Simulation summary

Calculations on Si2GeC (P-4m2, #115) with GFN1-xTB (tight binding) yield a density of states within about 0.4 eV of the Fermi energy of 0.111 states/eV per atom.
Calculations on ZnAl2O4 spinel (Fd-3m) (+2.4% uniaxial strain along [001]) with GGA-PBEsol yield a ρ of 4.553 g/cm3, a mean nearest-neighbor separation of 1.919 angstrom, a shortest O–X distance (X in the first shell) of 1.913 angstrom, a d_max from O to its first coordination shell of 1.955 angstrom and a mean transverse normal strain of -0.824 %. Measurements on unstrained ZnAl2O4 (gahnite, Fd-3m) find a density of 4.62 g/cm³ (298 K).